monoclinic In<sub>2</sub>Si<sub>2</sub>O<sub>7</sub> (indium disilicate) in C2/m, #12 by DSH → calculated widest gap near the Fermi level 6.496 eV, calculated gap between filled and empty levels 6.496 eV